[r²SCAN+U+rVV10] Br₆Fe₂Li (C2/c, no. 15): energy above the ground-state hull = 75 meV atom⁻¹, D_calc = 3.66 g cm⁻³